## FeSnF₄(100) in No. 2, outermost layer half a plane of Fe, subsurface F, from the bulk band edges
HSE06 results
electron affinity χ: 2.3 eV

## TiSnS3 in Pnma, (001) surface, ending in S over Sn, from the bulk band edges
HSE06 results
electron affinity χ: 4.6 eV

## GaAl₂P₃(101) in No. 9, outermost layer GaAl₂P₃, subsurface GaAl₂P₃, from the bulk band edges
HSE06 results
electron affinity χ: 3.8 eV

## TiV₂O₄(100) in No. 227, outermost layer V₂O₄, subsurface Ti, from the bulk band edges
r2SCAN+U results
electron affinity χ: 2.4 eV

## ordered Mg₀.₂₅Cd₀.₇₅Te(102) in No. 121, outermost layer MgCd₃Te₄, subsurface MgCd₃Te₄, from the bulk band edges
HSE06 results
electron affinity χ: 3.9 eV

## ordered ZnTe₀.₂Se₀.₈(011̄20) in No. 160, outermost layer Zn₅TeSe₄, subsurface Zn₅TeSe₄, from the bulk band edges
HSE06 results
electron affinity χ: 4.0 eV

## ordered Sr₀.₇₅Ca₀.₂₅O(010) in No. 65, outermost layer Sr₂O₂, subsurface SrCaO₂, from the bulk band edges
HSE06 results
electron affinity χ: -0.6 eV

## BaMn(PO₄)F₂(010) in No. 14, outermost layer O, subsurface Ba, from the bulk band edges
r2SCAN+U results
electron affinity χ: 3.5 eV

## Na₂Mn₃Cl₈(101̄1) in No. 166, outermost layer half a plane of Cl, subsurface Mn, from the bulk band edges
HSE06 results
electron affinity χ: 2.7 eV

## tetragonal potassium borohydride(001), outermost layer 2 H, subsurface KB, from the bulk band edges
r²SCAN results
electron affinity χ: 0.5 eV

## Mn3In2Sb3O14 in C2/m, (110) surface, ending in half a plane of O over 2 O, from the bulk band edges
r2SCAN+U results
electron affinity χ: 5.2 eV

## LaSi₃N₅(001) in No. 19, outermost layer N, subsurface LaSiN, from the bulk band edges
HSE06 results
electron affinity χ: 1.0 eV